DFT results

tetragonal Ca2La2Ir8As7P [I4mm] / PET-OMat-S (machine-learned potential) (remark: doubtful: the cell and its end members may not have kept one structure) / E_mix (ref. CaLaIr4P4 and CaLaIr4As4, both P4/mmm) -1.992 meV/atom